With LAK, we obtain for a (110)-oriented rock salt magnesium oxide surface (thickness t = 13.5 Å) (remark: doubtful: it includes the strain energy of another functional's geometry) a γ$_{surf}$ of 2.43 J/m^2. In the lab, MgO (Fm-3m) shows a mean surface energy of 1 J/m² (298 K). With revPBE, we obtain for a neutral silicon-on-tin antisite defect in SnPbSi$_6$ [#160] (supercell size: 32 atoms, reference: pure elements) (remark: doubtful: it includes the strain energy of another functional's geometry) a formation energy of -0.44 eV. Calculations on a neutral silicon-on-germanium antisite defect (3-fold site) in SnSi$_4$C$_3$Ge$_2$ [#156] (supercell size: 30 atoms, reference: pure elements) with SCAN (remark: doubtful: it includes the strain energy of another functional's geometry) yield a formation energy of -0.26 eV. Calculations on Pd$_4$AsP$_3$Br$_4$ [#1] with GGA-PBE (remark: doubtful: the cell and its end members may not have kept one structure) yield an E$_{mix}$ (ref. PdPBr and PdAsBr, both P212121) of -3.106 meV/atom. Calculations on a (11-20)-oriented WC-type molybdenum mononitride surface [#187] (thickness t = 7.2 Å) with GGA-PBE yield a γ$_{surf}$ of 1.91 J/m^2. With MACE-MPA-0 (machine-learned potential), we obtain for MgCdSn$_2$Si$_4$O$_{12}$ [#5] an average volume per atom of 12.7 Å^3/atom. Calculations on WMoO$_6$ [#4] with GGA-PBE yield a formation enthalpy of -2.06 eV atom⁻¹. Calculations on a 2D sheet of Bi$_2$Te$_2$S [#166] (3 monolayers) with r2SCAN+D4 yield an ionization potential of 5.14 eV. With PBE0@PBE, we obtain for the (110) surface plane of tantalum pentoxide (Ta$_2$O$_5$) [#65] (thickness t = 3.7 Å) an EA of 2.91 eV. Measurements on Ta2O5 (phase not stated) find an electron affinity of 3.3 eV. Calculations on a (11-20)-oriented O3-potassium chromium disulfide surface (thickness t = 7.2 Å) with r²SCAN yield an ionization potential of 3.76 eV. With GGA-PBEsol, we obtain for a (001)-oriented δ′-dititanium nitride surface [#141] (thickness t = 8.8 Å) a DOS(E$_F$) of 0.511 states/eV per atom. With PBE+D3, we obtain for a (11-20)-oriented CdZnSeTe surface [#160] (thickness t = 4.4 Å) an ionization potential of 5.47 eV. Calculations on Li substituting for Pd (11-fold site) in Pd6GeSi2 [P31m] (1 in 18) with PET-OMat-S (machine-learned potential) yield an energy of substitution of -0.12 eV. Calculations on a neutral sulfur-on-selenium antisite defect in a sheet of TlGaSSe (36-atom supercell) with HSE06@PBE yield a calculated widest band gap in the vicinity of the Fermi level of 1.254 eV and a calculated E$_{gap}$ (HOMO-LUMO) of 1.254 eV. Calculations on a (11-20)-oriented Ga$_3$NAs$_2$ surface [#156] (thickness t = 7.5 Å) with GGA-PBEsol yield an average nearest-neighbor distance of 2.169 Å, a height difference between the highest and lowest nuclei in the film of 6.625 Å and a smallest interatomic separation of 1.874 Å. With GGA-PBE, we obtain for a neutral silver-on-selenium antisite defect in Ag$_4$SSe [#38] (supercell size: 24 atoms, reference: pure elements) a formation energy of 2.01 eV. Calculations on the (0001) surface plane of silver (Ag) [#166] (thickness t = 14.0 Å) with SCC-DFTB (tight binding) yield a γ$_{surf}$ of 1.06 J/m^2. As measured, Ag (Fm-3m) has a mean surface energy of 1.14 J/m² (crystal-vapor). With HSE06@PBE, we obtain for Ga$_4$Se$_3$S [#156] a calculated widest band gap in the vicinity of the Fermi level of 1.624 eV and a calculated E$_{gap}$ (HOMO-LUMO) of 1.624 eV. With GGA-PBEsol, we obtain for lithium indium oxide (LiInO$_2$) [#166] a mean electronic dielectric constant ε$_∞$ of 4.153, a n$_{avg}$ (long-wavelength limit, mean over directions) of 2.038 and a birefringence n$_∥$ − n$_⊥$ relative to the optic axis of -0.180. With GGA-PBEsol, we obtain for a thin (010)-oriented layer of NiCu$_5$ (roughly 11 Å in thickness, outermost Cu sites occupied by Fe) a mean density of states in a window of roughly ±0.2 eV centred on E$_F$ of 0.832 states/eV per atom, a spin polarization P close to the Fermi level of -55.83 % and a max. atomic spin moment m$_s$ of 2.793 μB. Calculations on a (11-20)-oriented InAlPAs surface [#160] (thickness t = 6.1 Å) with GGA-PBEsol yield a calculated VBM–CBM gap of 0.46 eV. Calculations on zinc-blende ZnSe [F-43m] with GGA-PBE yield a lattice constant a of 5.739 Å. Measurements on it find a = 5.67 Å (zincblende, 300 K). With GGA-PBEsol, we obtain for a neutral cobalt-on-scandium antisite defect (4-fold site) in ScCoTe [#215] (24-atom supercell) (remark: doubtful: the average over energy may be far from the value at the Fermi level itself, and can even change the other way) a mean density of states in a window of roughly ±0.4 eV centred on E$_F$ of 0.698 states/eV per atom. Calculations on a 2D sheet of In$_2$Sb$_6$Se$_6$Te$_5$S with rev-vdW-DF2 (remark: doubtful: it includes the strain energy of another functional's geometry) yield a ΔE$_{mix}$ vs. isostructural 2D InSb$_3$Se$_3$Te$_3$ and 2D InSb$_3$Se$_3$S$_3$ of 16.62 meV/atom.